Calculated properties

Q: What does r²SCAN+rVV10 give for the InGeTe₂ (0001) surface in R3̄m (terminated by half a layer of Ge over Te)?
A: The out-of-plane displacement of outer germanium atoms (positive away from the slab centre) is -0.21 Å.

Task: estimate the DFT (r2SCAN) result for the (10-10) surface of CaZnOS in P63mc (ending in half a plane of Zn2O2 over CaS).
Answer: out-of-plane displacement of outer zinc atoms (positive away from the slab centre) -0.59 Å and out-of-plane displacement of outer oxygen atoms (positive away from the slab centre) -0.42 Å